Computed values

Compound; Space group; Case; Method; Surface formation energy [J/m2]; observed
AlGa₂As₂Sb; P3m1; (112̄0) facet, 10.3 Å film; r²SCAN; 0.64; -
RuVN; I4̄m2; (100) facet, 8.1 Å film; PBE; 1.45; -
Li2SnN2; P-3m1; (10-11) surface, 7.6 Å film; PET-OMAD-S (machine-learned potential); 0.80; -
Sn; Imma; (100) surface, 11.5 Å film; PET-MAD-S 1.6 (machine-learned potential); 0.36; Sn (I41/amd): mean surface energy 0.68 J/m² (at the melting point)